Calculated properties

| Formula | Space group | Method | Result |
|---|---|---|---|
| intermetallic Rb2CaEuBi2 | P-4m2, No. 115 | r2SCAN+U | MFA critical temperature T_c 33 K |
| intermetallic Sr3In2Bi3 | Cmcm, No. 63 | r2SCAN+rVV10 | occupation n_5s per In atom 1.6; indium 5s band centre (filled states only, Fermi level at zero) -5.14 eV; occupation n_5p per In atom 2.1; occupation n_6s per Bi atom 1.8; bismuth 6s band centre (filled states only, Fermi level at zero) -10.96 eV; occupation n_6p per Bi atom 4.0 |
| NaLiTeF6 | P42nm | r2SCAN | electron DOS effective mass 13 mₑ; effective density of states in the conduction band at 300 K 1.2e+21 per cm³; energy separation between the two lowest conduction bands 0.00 eV; effective mass of holes 6.2 mₑ; DOS effective mass m*_DOS (holes) 23 mₑ; valence band effective density of states N_v at 300 K 2.9e+21 per cm³ |
| intermetallic La5InAl5 | P-6m2, No. 187 | r2SCAN | mean net atomic charge of La from Bader analysis 1.06 e; mean net atomic charge of In from Bader analysis -1.75 e; mean net atomic charge of Al from Bader analysis -0.71 e |
| intermetallic V5Ga | Cmmm, No. 65 | r2SCAN | mean net atomic charge of V from Bader analysis 0.19 e; mean net atomic charge of Ga from Bader analysis -0.97 e |
| intermetallic KMnBi | P4/nmm, No. 129 | r2SCAN + SOC | magnetocrystalline anisotropy constant 2.98 MJ/m³; magneto-crystalline anisotropy energy E_MCA 1.7 meV per magnetic atom |
| sodium actinium cobalt oxide (NaAc4Co3O12) | Im-3, No. 204 | r2SCAN+U | magnetic moment on the cobalt atom 1.42 μ_B |
| rubidium iron protactinium oxide (RbFePaO4) | Imma, No. 74 | r2SCAN+U | occupation n_5f per Pa atom 1.6; barycentre of the filled part of the Pa 5f band referenced to the valence band edge E_v -2.02 eV; occupation n_2p per O atom 4.8; barycentre of the filled part of the O 2p band referenced to the valence band edge E_v -2.56 eV |
| defect chalcopyrite cadmium gallium selenide | - | r2SCAN+rVV10 | EFG V_zz (Cd) 2.47 ×10²¹ V/m²; asymmetry parameter of the electric field gradient at Cd 0.00; EFG V_zz (Se) -17.3 ×10²¹ V/m²; asymmetry parameter of the electric field gradient at Se 0.72 |
| SnSb3Se6 | P21/m | r2SCAN+rVV10 | EFG V_zz (Sn) -4.39 ×10²¹ V/m²; asymmetry parameter of the electric field gradient at Sn 0.00 |
| Ni6GeSb | P4/mmm | r2SCAN | interband ε_2 at 3 eV 9.1; interband ε_2 at 5 eV 8.7 |
| intermetallic Ca2CuAg | P2_1/m, No. 11 | r2SCAN | interband ε_2 at 3 eV 3.9; interband ε_2 at 5 eV 2.2 |
| intermetallic HfMnZn17 | R3m, No. 160 | r2SCAN | ΔE_f -0.06 eV per atom |
| tin niobium fluoride (SnNbF6) | C2/m, No. 12 | r2SCAN | energy separation between the spin-up and spin-down valence band maxima 2.82 eV; energy of the other spin channel's band edge above the conduction band minimum 0.41 eV |
| yttrium scandium antimonide (YScSb2) | R-3m, No. 166 | r2SCAN+rVV10 | plasma energy ħω_p 2.52 eV; v_F,rms 7.22 ×10⁵ m/s; product of resistivity and mean free path 56.6 ×10⁻¹⁶ Ω m²; lowest Drude plasma frequency 2.52 eV; largest principal value of ω_p 2.54 eV; resistivity × MFP along the best axis 55.8 ×10⁻¹⁶ Ω m² |
| cobalt palladium telluride (Co2PdTe6) | P-31m, No. 162 | r2SCAN+rVV10 | Co–Te nearest-neighbor distance 2.55 Å; Pd–Te nearest-neighbor distance 2.69 Å |